Calculated properties

[r2SCAN+rVV10] amorphous SiO2 surface bearing 4.1 OH groups per nm², TiBr4 adsorbed on a full inhibitor layer of (dimethylamino)trimethylsilane (bound by SiMe3(NMe2) + H* → SiC3H9* + C2H7N; 2.8 per nm²), 1.45 nm² surface unit cell (remark: one patch of a glass that a learned potential made; the slab has a lower form): nearest-neighbor distance from the molecule's Br to inhibitor H = 2.79 angstrom, h(Ti) of the precursor above the uppermost heavy atom of the unperturbed layer = 1.3 angstrom, sum of the Bader net atomic charges over the adsorbed molecule = 0.02 e